Relaxed structures from a DFT study of these cases:
- a regular As-As bond with added S near the interface of Al2O3 on As-terminated In0.5Ga0.5As(001)
- a regular As-As bond near the interface of Al2O3 on As-terminated In0.5Ga0.5As(001)

They can include metastable forms and reference structures, such as a clean host or a free molecule. Learned potentials proposed many of the starting structures, and made any amorphous part.

A periodic cell (Al58As56Ga24H4In24O81S), relaxed in r2SCAN:
248
Lattice="11.849 0 0 0 11.7451 0 -0.5169 -0.4714 31.2563" pbc="T T T"
As 0.922 0.733 0.224
As 4.148 4.718 0.213
As 7.967 2.089 0.251
As 8.119 7.742 0.261
As 10.648 4.834 0.403
H 5.256 5.74 0.418
As 0.67 6.501 0.498
As 3.469 9.353 0.641
As 9.603 9.702 0.64
In 11.806 2.757 1.56
In 5.795 8.722 1.553
Ga 2.647 11.47 1.599
Ga 8.529 0.01 1.74
In 5.727 2.939 1.678
Ga 2.624 5.719 1.901
Ga 9.006 5.938 1.858
In 11.692 8.609 1.878
As 4.107 1.305 2.998
As 10.089 1.387 3.104
As 7.388 4.416 3.103
As 4.187 7.193 3.177
As 7.258 10.177 3.2
As 1.423 4.114 3.29
As 1.392 10.133 3.293
As 10.139 7.285 3.508
Ga 8.691 2.831 4.561
In 5.656 11.667 4.624
Ga 2.854 2.721 4.661
In 5.717 5.715 4.679
Ga 2.804 8.642 4.658
In 11.587 11.616 4.657
In 11.723 5.642 4.764
Ga 8.653 8.751 4.753
As 1.427 1.29 6.105
As 7.322 1.365 6.059
As 4.173 4.199 6.147
As 10.022 4.227 6.138
As 1.456 7.187 6.148
As 7.288 7.226 6.141
As 4.119 10.158 6.117
As 10.04 10.177 6.188
Ga 8.664 -0.091 7.572
In 5.77 2.772 7.63
In 11.675 2.769 7.564
Ga 2.799 5.703 7.571
Ga 8.673 5.748 7.576
In 5.703 8.698 7.603
In 11.665 8.652 7.598
Ga 2.761 11.589 7.605
As 10.061 1.323 9.029
As 1.407 4.269 9.02
As 4.139 7.169 9.038
As 7.307 10.181 9.036
As 4.142 1.309 9.077
As 7.333 4.292 9.075
As 10.035 7.197 9.058
As 1.414 10.119 9.075
In 11.646 -0.145 10.508
Ga 2.78 2.829 10.485
Ga 8.73 2.809 10.478
In 11.624 5.687 10.502
Ga 2.776 8.608 10.504
Ga 8.646 8.697 10.492
In 5.748 -0.137 10.571
In 5.713 5.744 10.556
As 1.38 1.401 11.918
As 1.377 7.145 11.95
As 10.009 10.165 11.948
As 7.365 1.403 11.972
As 10.075 4.195 12.005
As 4.118 4.263 12.026
As 7.3 7.231 12
As 4.184 10.037 11.958
Ga 2.782 -0.14 13.203
In 11.553 8.589 13.335
Ga 8.717 -0.045 13.442
Ga 8.655 5.683 13.372
In 5.804 2.861 13.489
Ga 2.706 5.71 13.479
In -0.161 2.782 13.552
In 5.75 8.658 13.604
As 1.249 10.277 14.556
As 4.202 1.192 14.698
As 10.03 7.061 14.819
As 7.516 10.172 14.903
As 7.309 4.407 15.015
As 4.025 7.146 14.969
As 10.101 1.358 15.092
As 1.425 4.205 15.092
Ga 2.56 8.845 15.98
In 5.834 -0.154 16.294
Ga 2.937 2.55 16.28
Ga 8.707 2.955 16.447
Ga 8.829 8.532 16.398
In -0.221 11.384 16.445
In 11.551 5.697 16.461
In 5.661 5.807 16.641
As 0.733 7.929 17.414
As 6.677 8.062 17.433
As 3.672 10.52 17.446
As 1.975 0.62 17.696
As 4.589 3.571 17.716
H 8.494 0.392 17.776
As 7.364 1.406 17.799
As 10.674 9.411 17.915
As 10.006 4.484 18.247
H 1.285 7.758 18.811
S 3.913 9.392 19.291
Al 3.041 3.984 19.419
O 1.424 4.67 19.748
O 9.599 -0.264 19.766
O 6.872 5.906 19.822
Al 6.907 7.87 19.843
O 0.047 1.922 19.902
Al -0.131 3.722 19.859
Al 8.63 5.735 19.956
Al 1.649 1.032 20.101
O 6.935 9.624 20.171
O 4.497 0.398 20.335
Al 7.456 1.742 20.253
O 8.796 7.491 20.391
Al 10.424 1.035 20.486
O 9.151 2.324 20.522
O 2.772 2.485 20.51
Al 8.286 10.687 20.545
O 3.839 5.163 20.567
Al 5.475 10.724 20.559
O 6.092 2.822 20.727
Al 4.497 1.994 20.797
Al 5.487 5.775 20.897
O 7.082 0.173 20.957
Al 2.141 5.836 21.054
O 5.484 7.526 21.131
O 1.181 -0.115 21.297
O 2.64 7.484 21.476
O 11.183 3.827 21.589
O 8.768 4.965 21.589
O 0.38 6.387 21.604
Al 9.848 8.256 21.652
O -0.295 8.9 21.851
O 9.125 9.876 21.891
Al 9.353 3.325 22.007
Al 4.146 8.348 22.014
O 4.76 10.053 22.106
O 10.541 0.752 22.271
O 6.261 5.145 22.419
Al 1.086 7.849 22.407
Al 0.675 10.402 22.374
O 4.386 2.697 22.51
Al 6.182 3.351 22.479
O 1.985 4.771 22.52
O 7.803 2.563 22.64
Al 0.181 4.991 22.631
Al 2.738 3.263 22.896
Al 7.944 5.91 22.91
O 9.297 7.174 22.991
O 1.947 9.401 23.048
Al 9.753 10.842 23.222
Al 11.431 1.854 23.345
O 1.271 2.424 23.36
Al 4.834 11.002 23.613
O 10.113 3.007 23.675
O 4.114 7.736 23.738
O 5.918 0.781 23.774
O 11.429 10.736 23.823
O 8.51 0.034 24.026
Al 7.51 1.488 24.015
O 1.233 7.309 24.111
O 3.566 0.539 24.157
O 6.117 3.187 24.322
O -0.391 5.169 24.326
O 7.107 7.058 24.251
O 8.332 4.862 24.377
O 6.169 10.041 24.415
Al 4.67 1.954 24.479
O 9.081 9.444 24.546
Al 8.824 7.721 24.629
Al 2.605 8.58 24.572
O 3.251 3.322 24.677
Al 5.41 7.212 24.796
Al 9.967 4.301 24.904
O 3.79 9.983 24.882
O -0.046 1.402 25.038
Al 7.754 10.466 24.996
Al 6.696 4.665 25.109
Al 1.513 2.376 25.266
O 5.129 5.508 25.296
Al 0.823 6.093 25.336
Al -0.127 -0.296 25.408
Al 3.042 -0.291 25.696
O 7.927 1.683 25.809
Al 3.632 4.643 25.855
O 1.37 10.748 25.945
O 2.479 5.901 25.961
O 9.589 6.969 25.965
Al 5.347 9.869 26.02
O 2.474 1.305 26.32
O 4.968 1.988 26.294
O 0.981 3.68 26.276
O 5.357 8.109 26.335
O 2.252 8.44 26.332
O 10.324 0.025 26.497
O 9.88 3.465 26.455
Al 9.561 1.67 26.601
O 7.146 10.278 26.632
Al 6.591 2.348 26.772
O 6.846 4.112 26.755
O 0.309 6.708 26.927
O 4.441 11.13 26.908
Al 10.598 7.554 27.254
O 11.165 9.25 27.276
Al 1.157 9.556 27.349
O 3.529 3.863 27.483
Al 2.163 6.986 27.489
Al 3.525 2.043 27.567
Al 1.124 3.663 28.011
Al 10.645 10.821 28.009
Al 5.231 7.628 28.062
Al 9.715 3.713 28.308
O 3.859 6.532 28.256
Al 7.716 10.025 28.292
O 9.409 1.934 28.374
O 6.929 2.031 28.436
Al 6.781 4.856 28.353
O 6.614 6.591 28.435
O 8.432 8.47 28.386
O 0.488 11.13 28.384
O 1.875 2.138 28.649
O 11.371 4.112 28.703
O 1.704 5.304 28.719
O 1.791 8.449 28.672
Al 4.776 11.229 28.673
O 8.487 4.917 28.768
O 10.357 6.765 28.848
O 4.725 9.164 28.802
O 9.077 11.119 28.754
O 4.48 1.347 28.929
Al 3.641 4.903 28.999
O 6.57 11.179 29.045
Al 8.46 6.863 29.107
Al 8.031 0.817 29.22
O 5.453 4.108 29.229
O 2.997 11.047 29.204
Al -0.066 5.747 29.348
Al 1.568 0.461 29.364
Al 3.077 9.281 29.594
Al 5.703 2.367 29.712
H 9.518 9.425 30.469

A periodic cell (Al58As56Ga24H4In24O81S, charge +1, net moment 1 μB), relaxed in r2SCAN:
248
Lattice="11.849 0 0 0 11.7451 0 -0.5169 -0.4714 31.2563" pbc="T T T"
As 0.909 0.727 0.235
As 7.954 2.087 0.25
As 4.135 4.718 0.215
As 8.114 7.746 0.265
As 10.648 4.84 0.406
H 5.245 5.74 0.409
As 0.671 6.506 0.508
As 3.469 9.354 0.644
As 9.603 9.705 0.638
In 11.803 2.76 1.561
In 5.798 8.727 1.552
Ga 2.647 11.47 1.601
Ga 8.527 0.009 1.743
In 5.726 2.94 1.68
Ga 2.624 5.721 1.911
Ga 9.007 5.941 1.86
In 11.695 8.618 1.88
As 4.11 1.303 2.998
As 10.089 1.388 3.106
As 7.393 4.417 3.105
As 4.194 7.196 3.18
As 7.262 10.173 3.207
As 1.424 4.111 3.295
As 1.399 10.133 3.299
As 10.146 7.286 3.506
Ga 8.696 2.832 4.562
In 5.662 11.668 4.623
Ga 2.861 2.718 4.66
In 5.727 5.719 4.68
Ga 2.815 8.643 4.661
In 11.594 11.619 4.655
In 11.728 5.644 4.763
Ga 8.666 8.748 4.753
As 1.439 1.283 6.108
As 7.333 1.359 6.062
As 4.187 4.193 6.144
As 10.034 4.225 6.143
As 1.469 7.182 6.149
As 7.314 7.216 6.145
As 4.132 10.158 6.126
As 10.055 10.173 6.189
Ga 8.682 -0.093 7.568
In 5.783 2.768 7.626
In 11.693 2.768 7.559
Ga 2.817 5.696 7.562
Ga 8.693 5.739 7.589
In 5.741 8.705 7.589
In 11.685 8.65 7.595
Ga 2.771 11.585 7.613
As 10.083 1.315 9.027
As 1.431 4.259 9.019
As 4.183 7.162 9.008
As 7.341 10.179 9.046
As 4.161 1.305 9.085
As 7.355 4.27 9.088
As 10.064 7.195 9.07
As 1.425 10.113 9.089
In 11.65 -0.148 10.521
Ga 2.793 2.818 10.488
Ga 8.754 2.782 10.485
In 5.732 5.734 10.541
In 11.654 5.677 10.5
Ga 2.838 8.602 10.465
Ga 8.687 8.7 10.502
In 5.77 -0.142 10.569
As 1.401 1.384 11.928
As 1.478 7.112 11.903
As 7.409 1.361 12.002
As 10.104 4.172 12.001
As 4.149 4.253 12.028
As 7.333 7.215 11.984
As 4.209 10.032 11.955
As 10.032 10.159 12.001
Ga 2.819 -0.14 13.217
Ga 8.709 5.694 13.345
In -0.12 8.623 13.252
Ga 8.729 -0.078 13.526
In 5.833 2.843 13.471
Ga 2.736 5.679 13.489
In -0.143 2.762 13.554
In 5.79 8.639 13.558
As 1.348 10.26 14.608
As 4.247 1.187 14.695
As 10.227 7.042 14.665
As 7.364 4.396 15.002
As 4.023 7.209 14.958
As 7.418 10.173 14.989
As 10.118 1.354 15.124
As 1.442 4.179 15.109
Ga 9.053 8.652 16.065
Ga 2.7 8.966 16.142
Ga 2.92 2.478 16.265
In 5.615 -0.248 16.43
In -0.155 11.399 16.439
Ga 8.714 2.925 16.507
In 5.427 5.644 16.53
In 11.571 5.683 16.475
As 7.792 7.012 17.33
As 0.766 7.922 17.416
As 2.037 0.543 17.723
As 4.563 3.486 17.748
H 8.429 0.334 17.778
As 7.311 1.359 17.799
As 10.678 9.398 17.838
S 5.823 8.044 17.884
As 3.683 10.414 17.878
As 10.007 4.457 18.253
H 1.195 7.743 18.859
Al 2.998 3.986 19.419
O 9.626 -0.263 19.741
O 1.387 4.678 19.742
O 0.02 1.931 19.916
Al -0.16 3.726 19.861
Al 8.531 5.809 19.862
O 6.758 5.97 19.908
Al 6.759 7.89 19.975
Al 1.596 1.034 20.074
Al 7.451 1.775 20.241
O 6.867 9.68 20.157
O 4.547 0.381 20.352
O 8.665 7.561 20.432
Al 10.405 1.047 20.495
O 9.139 2.336 20.522
O 2.75 2.464 20.455
Al 8.326 10.675 20.501
O 3.774 5.186 20.561
O 6.058 2.808 20.726
Al 4.457 1.994 20.79
Al 5.661 10.902 20.77
O 7.169 0.195 21.02
Al 5.383 5.814 20.965
Al 2.082 5.86 21.036
O 5.367 7.581 21.194
O 1.175 -0.128 21.276
O 2.581 7.534 21.414
O 8.7 5.002 21.528
O 11.144 3.857 21.581
O 0.338 6.403 21.6
Al 9.802 8.261 21.67
O -0.337 8.916 21.846
O 9.091 9.887 21.885
Al 9.312 3.377 21.987
Al 4.035 8.392 22.075
O 4.706 10.09 22.074
O 10.527 0.748 22.273
O 6.192 5.156 22.443
Al 1.036 7.864 22.398
Al 0.642 10.416 22.373
O 4.328 2.723 22.489
Al 6.137 3.358 22.472
O 1.951 4.806 22.517
O 7.769 2.593 22.628
Al 0.142 5.008 22.635
Al 2.701 3.306 22.93
Al 7.905 5.922 22.887
O 9.278 7.169 22.996
O 1.943 9.407 23.018
Al 9.719 10.852 23.225
Al 11.391 1.878 23.344
O 1.229 2.461 23.361
Al 4.765 11.019 23.633
O 5.866 0.795 23.718
O 10.074 3.034 23.658
O 4.048 7.74 23.758
O 11.399 10.727 23.823
O 8.463 0.046 24.009
Al 7.464 1.504 23.999
O 1.181 7.342 24.107
O 3.52 0.553 24.166
O 7.064 7.089 24.217
O 6.079 3.18 24.312
O 11.42 5.187 24.326
O 8.287 4.877 24.361
O 6.117 10.068 24.405
Al 4.629 1.964 24.484
O 9.036 9.454 24.526
Al 8.784 7.727 24.627
Al 2.547 8.593 24.595
O 3.223 3.337 24.687
Al 5.372 7.214 24.793
Al 9.924 4.318 24.901
O 3.742 9.993 24.877
O -0.079 1.401 25.023
Al 7.712 10.477 24.986
Al 6.657 4.658 25.102
Al 1.468 2.381 25.275
O 5.095 5.512 25.29
Al 0.775 6.12 25.336
Al -0.164 -0.294 25.408
Al 2.999 -0.282 25.712
O 7.878 1.682 25.798
Al 3.593 4.66 25.867
O 1.333 10.748 25.942
O 2.433 5.913 25.951
O 9.548 6.976 25.964
Al 5.313 9.872 26.024
O 2.434 1.313 26.326
O 4.931 1.987 26.291
O 0.939 3.683 26.281
O 5.321 8.113 26.326
O 2.212 8.447 26.347
O 9.834 3.469 26.444
O 10.283 0.032 26.487
Al 9.512 1.674 26.596
O 7.109 10.271 26.62
O 6.808 4.111 26.749
Al 6.551 2.347 26.779
O 0.263 6.727 26.924
O 4.405 11.135 26.903
Al 10.548 7.566 27.264
O 11.125 9.261 27.277
Al 1.115 9.564 27.364
O 3.492 3.87 27.484
Al 2.113 6.986 27.503
Al 3.485 2.051 27.576
Al 1.085 3.669 28.015
Al 10.608 10.833 28.007
Al 5.192 7.629 28.058
O 3.821 6.532 28.248
Al 9.677 3.715 28.303
Al 6.746 4.862 28.349
Al 7.685 10.021 28.284
O 9.37 1.936 28.366
O 6.893 2.032 28.44
O 6.579 6.596 28.432
O 8.412 8.467 28.368
O 0.452 11.143 28.379
O 1.842 2.146 28.654
O 11.332 4.114 28.702
O 1.663 5.315 28.716
O 1.75 8.453 28.684
O 9.04 11.121 28.746
Al 4.741 11.231 28.672
O 8.452 4.919 28.764
O 4.689 9.168 28.789
O 4.447 1.35 28.929
O 10.323 6.766 28.856
Al 3.61 4.908 29.004
O 6.536 11.176 29.033
Al 8.428 6.866 29.112
Al 7.993 0.814 29.221
O 5.42 4.111 29.222
O 2.96 11.047 29.195
Al 1.536 0.466 29.369
Al -0.11 5.743 29.368
Al 3.045 9.283 29.596
Al 5.667 2.372 29.719
H 9.516 9.426 30.466

A periodic cell (Al58As56Ga24H4In24O81S, charge +1, net moment 1 μB), relaxed in r2SCAN:
248
Lattice="11.849 0 0 0 11.7451 0 -0.5169 -0.4714 31.2563" pbc="T T T"
As 0.918 0.722 0.229
As 4.153 4.718 0.218
As 7.98 2.092 0.257
As 8.119 7.74 0.263
As 10.642 4.821 0.402
H 5.26 5.738 0.433
As 0.664 6.487 0.498
As 9.605 9.696 0.643
As 3.474 9.348 0.653
In 11.802 2.747 1.558
In 5.8 8.717 1.553
Ga 2.647 11.462 1.602
Ga 8.531 0.002 1.738
In 5.727 2.927 1.671
Ga 2.619 5.711 1.899
Ga 9.005 5.927 1.855
In 11.694 8.596 1.874
As 4.107 1.296 2.994
As 10.087 1.378 3.105
As 7.386 4.405 3.099
As 4.185 7.184 3.174
As 7.26 10.168 3.203
As 1.42 4.103 3.288
As 1.39 10.12 3.29
As 10.136 7.275 3.503
Ga 8.686 2.821 4.552
Ga 2.801 8.63 4.649
In 11.584 11.602 4.646
In 5.652 11.655 4.615
Ga 2.852 2.708 4.651
In 5.713 5.701 4.666
Ga 8.652 8.737 4.746
In 11.717 5.629 4.753
As 1.426 1.271 6.096
As 7.321 1.35 6.052
As 4.172 4.185 6.138
As 10.019 4.214 6.133
As 1.453 7.172 6.139
As 7.291 7.203 6.132
As 4.114 10.147 6.112
As 10.039 10.163 6.18
In 11.674 2.752 7.543
Ga 8.665 -0.104 7.554
In 5.768 2.758 7.612
Ga 2.796 5.685 7.551
Ga 8.672 5.729 7.57
In 11.663 8.637 7.58
In 5.706 8.681 7.574
Ga 2.754 11.572 7.596
As 10.062 1.308 9.016
As 1.407 4.248 9.003
As 4.142 7.154 9.011
As 7.312 10.158 9.013
As 4.14 1.296 9.065
As 7.333 4.265 9.074
As 10.037 7.184 9.052
As 1.404 10.102 9.073
In 5.755 -0.158 10.529
In 11.636 -0.157 10.5
Ga 2.774 2.811 10.465
Ga 8.735 2.781 10.468
In 5.706 5.727 10.524
In 11.627 5.665 10.476
Ga 2.781 8.585 10.47
Ga 8.648 8.684 10.472
As 1.379 1.385 11.91
As 1.404 7.107 11.925
As 4.185 10.027 11.922
As 7.38 1.345 11.962
As 4.118 4.247 12.007
As 10.076 4.181 11.989
As 7.301 7.207 11.974
As 10.001 10.146 11.954
Ga 2.79 -0.162 13.174
Ga 8.651 5.667 13.344
In 11.59 8.568 13.275
In 5.816 2.831 13.422
Ga 8.735 -0.068 13.468
In -0.166 2.771 13.531
Ga 2.695 5.661 13.47
In 5.743 8.637 13.533
As 1.266 10.254 14.525
As 4.193 1.205 14.662
As 10.077 7.037 14.757
As 4.014 7.164 14.933
As 7.445 10.147 14.929
As 7.331 4.336 14.964
As 10.101 1.357 15.093
As 1.404 4.186 15.105
Ga 2.532 8.825 15.98
Ga 8.982 8.638 16.239
In 5.836 -0.038 16.281
Ga 2.93 2.529 16.27
In -0.195 11.383 16.39
Ga 8.729 2.954 16.488
In 5.567 5.66 16.461
In 11.515 5.673 16.48
As 7.028 7.643 17.372
As 0.709 7.921 17.417
As 3.716 10.5 17.389
As 2 0.564 17.698
As 4.574 3.549 17.719
H 8.49 0.364 17.788
As 7.383 1.398 17.841
As 10.679 9.454 17.884
As 9.936 4.487 18.236
H 1.24 7.782 18.825
S 4.07 9.305 19.238
Al 3.022 4.011 19.419
O 1.391 4.68 19.743
Al 6.243 8.062 19.651
O 9.607 -0.279 19.771
Al -0.169 3.73 19.844
O 0.038 1.923 19.89
O 6.829 6.241 19.938
Al 8.621 5.917 19.963
Al 1.639 1.048 20.089
O 6.926 9.608 20.141
O 4.55 0.41 20.276
Al 7.459 1.717 20.324
O 9.367 7.434 20.254
O 2.777 2.477 20.427
Al 10.42 1.027 20.5
O 9.151 2.31 20.533
Al 8.333 10.605 20.548
O 3.81 5.19 20.563
Al 5.549 10.794 20.641
O 6.082 2.805 20.733
Al 4.48 1.995 20.79
O 7.127 0.118 21.004
Al 5.413 5.883 20.985
Al 2.087 5.841 21.058
O 5.214 7.624 21.148
O 1.259 -0.11 21.3
O 8.677 4.985 21.542
O 2.555 7.489 21.458
O 11.144 3.855 21.565
Al 9.991 8.21 21.644
O 0.332 6.395 21.664
O -0.21 8.95 21.888
O 9.182 9.822 21.888
Al 9.327 3.371 21.983
Al 3.931 8.486 22.096
O 4.736 10.132 22.125
O 10.579 0.739 22.272
O 6.213 5.18 22.426
Al 1.076 7.839 22.445
Al 0.76 10.42 22.396
O 4.346 2.715 22.491
Al 6.153 3.374 22.476
O 1.957 4.773 22.521
O 7.783 2.576 22.622
Al 0.147 4.977 22.649
Al 7.93 5.933 22.904
Al 2.725 3.292 22.957
O 9.293 7.176 22.982
O 2.088 9.394 23.003
Al 9.789 10.796 23.228
Al 11.413 1.859 23.365
O 1.254 2.439 23.386
O 10.102 3.035 23.657
Al 4.843 11.04 23.651
O 5.923 0.814 23.766
O 4.074 7.751 23.774
O -0.366 10.736 23.831
O 8.538 0.031 23.999
Al 7.533 1.482 23.995
O 3.575 0.563 24.189
O 7.097 7.082 24.239
O 1.197 7.395 24.167
O 6.088 3.224 24.309
O -0.395 5.183 24.347
O 8.314 4.875 24.366
O 6.185 10.077 24.429
Al 4.677 1.978 24.503
O 9.106 9.453 24.548
Al 8.829 7.729 24.619
Al 2.615 8.6 24.635
O 3.251 3.342 24.704
Al 5.402 7.235 24.8
Al 9.95 4.321 24.908
O 3.806 10.005 24.91
Al 7.781 10.481 25.002
O -0.069 1.411 25.061
Al 6.682 4.683 25.114
Al 1.496 2.379 25.3
O 5.12 5.535 25.315
Al -0.118 -0.296 25.427
Al 0.795 6.137 25.361
Al 3.056 -0.275 25.73
O 7.934 1.689 25.789
Al 3.623 4.671 25.878
O 2.454 5.917 25.966
O 9.597 6.98 25.958
Al 5.374 9.89 26.042
O 1.386 10.747 25.951
O 2.473 1.315 26.346
O 4.976 2.002 26.307
O 0.974 3.679 26.306
O 5.372 8.13 26.342
O 2.275 8.454 26.384
O 10.319 0.019 26.5
O 9.873 3.476 26.452
Al 9.572 1.676 26.595
O 7.174 10.291 26.638
Al 6.605 2.352 26.773
O 6.85 4.117 26.752
O 4.464 11.15 26.927
O 0.296 6.733 26.96
Al 10.571 7.58 27.274
O 11.17 9.267 27.292
Al 1.162 9.567 27.382
O 3.531 3.877 27.497
Al 2.155 6.989 27.524
Al 3.532 2.057 27.588
Al 1.128 3.671 28.036
Al 10.654 10.837 28.024
Al 5.232 7.637 28.066
Al 9.718 3.718 28.31
O 3.864 6.537 28.261
Al 7.736 10.026 28.301
O 9.42 1.936 28.368
O 6.942 2.031 28.437
Al 6.785 4.865 28.351
O 6.619 6.601 28.436
O 8.459 8.468 28.368
O 0.5 11.15 28.384
O 1.888 2.152 28.675
O 11.371 4.123 28.713
O 1.706 5.323 28.728
O 1.783 8.456 28.709
Al 4.788 11.236 28.693
O 8.489 4.921 28.768
O 4.729 9.171 28.812
O 9.089 11.121 28.774
O 4.492 1.355 28.944
O 10.348 6.773 28.863
Al 3.654 4.912 29.014
Al 8.46 6.866 29.114
O 6.584 11.176 29.054
Al 8.042 0.819 29.226
O 5.464 4.114 29.233
O 3.005 11.053 29.216
Al -0.068 5.764 29.345
Al 1.579 0.471 29.38
Al 3.083 9.287 29.611
Al 5.719 2.375 29.717
H 9.52 9.419 30.472

A periodic cell (Al58As56Ga24H4In24O81S, charge +1, net moment 1 μB), relaxed in r2SCAN:
248
Lattice="11.849 0 0 0 11.7451 0 -0.5169 -0.4714 31.2563" pbc="T T T"
As 0.912 0.728 0.225
As 4.144 4.72 0.226
As 7.966 2.079 0.265
As 8.114 7.743 0.263
As 10.647 4.839 0.411
H 5.253 5.742 0.428
As 0.671 6.503 0.51
As 3.462 9.35 0.647
As 9.597 9.702 0.644
In 5.792 8.725 1.55
In 11.802 2.756 1.557
Ga 2.642 11.47 1.596
Ga 8.523 0.007 1.748
In 5.721 2.939 1.681
Ga 2.621 5.721 1.911
Ga 9.001 5.942 1.86
In 11.688 8.615 1.877
As 4.099 1.308 2.997
As 10.085 1.39 3.106
As 7.384 4.419 3.102
As 4.184 7.2 3.18
As 7.249 10.176 3.206
As 1.415 4.113 3.293
As 1.388 10.137 3.293
As 10.134 7.291 3.508
Ga 8.686 2.837 4.555
In 5.647 11.672 4.618
Ga 2.849 2.723 4.658
In 5.714 5.719 4.673
Ga 2.799 8.648 4.654
Ga 8.649 8.754 4.75
In 11.584 11.621 4.651
In 11.715 5.646 4.757
As 1.42 1.293 6.105
As 7.315 1.371 6.054
As 4.167 4.207 6.142
As 10.015 4.235 6.138
As 1.448 7.193 6.143
As 7.287 7.226 6.14
As 4.107 10.169 6.117
As 10.034 10.185 6.183
Ga 8.659 -0.08 7.558
In 5.764 2.781 7.616
In 11.67 2.777 7.551
Ga 2.793 5.71 7.555
Ga 8.67 5.753 7.575
In 5.702 8.708 7.58
In 11.659 8.661 7.584
Ga 2.75 11.596 7.603
As 10.053 1.335 9.021
As 1.401 4.279 9.009
As 4.136 7.184 9.016
As 7.302 10.19 9.022
As 4.134 1.325 9.072
As 7.327 4.292 9.077
As 10.032 7.211 9.058
As 1.396 10.129 9.078
In 5.745 -0.124 10.544
In 11.626 -0.13 10.504
Ga 2.77 2.844 10.471
Ga 8.726 2.809 10.474
In 11.624 5.696 10.485
In 5.703 5.759 10.527
Ga 2.776 8.617 10.476
Ga 8.64 8.715 10.475
As 1.369 1.418 11.908
As 1.396 7.147 11.932
As 4.173 10.059 11.933
As 7.367 1.387 11.976
As 10.068 4.211 11.994
As 4.112 4.287 12.012
As 7.295 7.241 11.979
As 9.987 10.179 11.96
Ga 2.773 -0.125 13.18
Ga 8.647 5.701 13.348
In 11.579 8.606 13.283
In 5.808 2.881 13.441
Ga 8.713 -0.039 13.474
In -0.173 2.8 13.533
Ga 2.697 5.71 13.474
In 5.739 8.674 13.542
As 1.236 10.303 14.536
As 4.176 1.249 14.657
As 10.067 7.072 14.765
As 4.007 7.213 14.946
As 7.432 10.185 14.942
As 7.309 4.412 14.986
As 10.089 1.388 15.095
As 1.399 4.228 15.092
Ga 2.531 8.889 15.977
In 5.796 -0.012 16.284
Ga 2.913 2.577 16.262
Ga 8.943 8.65 16.252
In -0.213 11.427 16.424
Ga 8.699 2.983 16.46
In 5.542 5.741 16.518
In 11.537 5.724 16.471
As 0.721 7.962 17.417
As 3.678 10.557 17.409
As 7.065 7.657 17.475
As 1.974 0.633 17.691
As 4.581 3.568 17.699
H 8.48 0.402 17.774
As 7.37 1.435 17.825
As 10.665 9.459 17.891
As 10.005 4.498 18.255
H 1.257 7.814 18.822
S 4.078 9.344 19.179
Al 3.045 3.98 19.42
O 1.429 4.671 19.746
O 9.619 -0.257 19.764
O 6.875 5.9 19.844
O 0.052 1.93 19.899
Al -0.126 3.729 19.87
Al 6.938 7.858 19.919
Al 8.637 5.72 19.985
Al 1.645 1.034 20.096
O 6.972 9.615 20.13
O 4.497 0.375 20.332
Al 7.457 1.746 20.299
O 8.797 7.48 20.426
Al 10.434 1.043 20.496
O 9.156 2.328 20.526
O 2.786 2.468 20.46
Al 8.314 10.681 20.537
O 3.841 5.163 20.562
Al 5.508 10.723 20.553
O 6.067 2.806 20.737
Al 4.481 1.962 20.829
O 7.089 0.151 20.949
Al 5.482 5.768 20.913
Al 2.143 5.835 21.055
O 5.492 7.528 21.133
O 1.184 -0.128 21.279
O 2.646 7.488 21.458
O 11.185 3.832 21.595
O 8.764 4.958 21.611
O 0.386 6.386 21.604
Al 9.86 8.249 21.681
O -0.288 8.898 21.851
O 9.134 9.872 21.892
Al 9.356 3.319 22.023
Al 4.143 8.35 22.021
O 4.772 10.048 22.09
O 10.551 0.763 22.276
O 6.255 5.138 22.427
Al 1.095 7.849 22.405
Al 0.681 10.402 22.378
O 4.363 2.697 22.519
Al 6.168 3.344 22.488
O 1.991 4.776 22.524
O 7.793 2.546 22.624
Al 0.183 4.995 22.642
Al 7.943 5.905 22.937
Al 2.738 3.285 22.956
O 9.31 7.163 23.009
O 1.96 9.398 23.04
Al 9.752 10.833 23.235
Al 11.43 1.858 23.365
O 1.268 2.436 23.381
Al 4.834 10.994 23.611
O 10.107 3.01 23.687
O 4.119 7.726 23.735
O 5.912 0.778 23.758
O 11.433 10.734 23.821
O 8.507 0.035 24.022
Al 7.503 1.487 24.021
O 1.238 7.309 24.108
O 3.565 0.53 24.163
O 7.111 7.069 24.241
O 6.119 3.171 24.324
O -0.389 5.167 24.334
O 8.323 4.853 24.396
O 6.172 10.043 24.415
Al 4.669 1.938 24.498
O 9.085 9.447 24.544
Al 8.827 7.723 24.642
Al 2.608 8.575 24.578
O 3.26 3.32 24.707
Al 5.415 7.203 24.799
Al 9.967 4.304 24.924
O 3.794 9.974 24.878
O -0.047 1.391 25.049
Al 7.756 10.468 25.001
Al 6.694 4.639 25.133
Al 1.505 2.363 25.294
O 5.137 5.5 25.303
Al 0.822 6.102 25.341
Al -0.129 -0.308 25.417
Al 3.044 -0.303 25.703
O 7.921 1.671 25.816
Al 3.639 4.644 25.881
O 1.372 10.736 25.942
O 2.476 5.893 25.964
O 9.591 6.96 25.97
Al 5.352 9.86 26.023
O 2.478 1.292 26.331
O 4.971 1.97 26.305
O 0.975 3.667 26.296
O 5.359 8.101 26.336
O 2.256 8.431 26.335
O 10.318 0.014 26.499
O 9.875 3.456 26.466
Al 9.556 1.661 26.613
O 7.149 10.267 26.634
Al 6.59 2.325 26.796
O 6.838 4.089 26.775
O 0.307 6.709 26.93
O 4.442 11.115 26.911
Al 10.594 7.549 27.266
O 11.164 9.245 27.277
Al 1.157 9.548 27.353
O 3.536 3.854 27.498
Al 2.159 6.979 27.498
Al 3.523 2.033 27.582
Al 1.118 3.653 28.03
Al 10.646 10.813 28.015
Al 5.229 7.617 28.066
Al 9.712 3.701 28.324
O 3.857 6.52 28.257
Al 7.72 10.011 28.295
O 9.408 1.922 28.385
Al 6.777 4.845 28.371
O 6.612 6.58 28.439
O 8.441 8.455 28.378
O 0.49 11.124 28.381
O 6.93 2.016 28.458
O 1.877 2.13 28.659
O 11.367 4.101 28.72
O 1.7 5.296 28.729
O 1.789 8.441 28.676
Al 4.776 11.214 28.679
O 8.485 4.907 28.778
O 4.723 9.153 28.806
O 9.078 11.105 28.761
O 4.482 1.334 28.938
O 10.357 6.754 28.857
Al 3.638 4.896 29.014
O 6.572 11.163 29.049
Al 8.46 6.852 29.113
Al 8.03 0.798 29.237
O 5.452 4.096 29.248
O 2.995 11.036 29.207
Al 1.568 0.451 29.369
Al -0.07 5.736 29.366
Al 3.075 9.272 29.599
Al 5.699 2.354 29.729
H 9.509 9.429 30.473
